DFT results

Calculations on a neutral O vacancy (site 2 of 3) in thortveitite-type In2Ge2O7 in C2/m (33-atom cell, from the pure elements) with MACE-MPA-0 (machine-learned potential) yield a ΔEf of 3.3 eV.
Calculations on a (100) slab of Ca3GaAl2Sb in Imm2 (film thickness 4.3 Å) with PBE yield a work function φ of 3.6 eV.
In experiments on SiS2 (Ibam), the formation enthalpy is -250.6 kJ/mol (298 K). Calculations on tetragonal SiS2 in I-42d with LDA yield an E_f of -0.7 eV/atom.
Calculations on the (001) surface of CuNi3Sn2 in Immm (6.4 Å film) with PBE yield a N(E) within ~0.2 eV of EF of 0.891 states/eV per atom.
Experimentally, CdSe (F-43m) has a band gap of 1.7 eV (zincblende, 300 K). Calculations on zinc-blende CdSe with PBE yield a computed E_gap of 0.5 eV.
Calculations on the neutral Ti_i defect in Ti3MoN2 in Imm2 (in-plane biaxial strain of -3%, (001)-oriented ({001} in the tetragonal setting), supercell size 30 atoms) with r²SCAN yield a N(E) within ~0.4 eV of EF of 0.508 states/eV per atom.
With vdW-DF-cx, we obtain for the Sb_Ta defect in ordered Ta0.5Nb0.5S0.5Se1.5 in P3m1 (1 in every 4 substituted) (remark: doubtful) a N(E) within ~0.4 eV of EF of 0.567 states/eV per atom.
Calculations on HfTa2C3 in Immm with r²SCAN yield a N(E) within ~0.2 eV of EF of 0.261 states/eV per atom.
With MACE-MPA-0 (machine-learned potential), we obtain for the neutral V_O defect (site 2 of 2) in ordered Ba0.5Sr0.5NbO3 in Cmmm (vs. pure elements, 30 atoms/cell) a ΔEf of 5.7 eV.
With PBE, we obtain for a (11-20) slab of AgCuI2 in P3m1 (film thickness 10.8 Å) an ionization potential (IP) of 5.0 eV.
Calculations on ZnSb2 in Pa-3 with r2SCAN+D4 yield an E_f of 0.1 eV/atom.
With LDA, we obtain for MgCdHgZnTe4 in I-4 an atomic volume of 31 A^3/atom.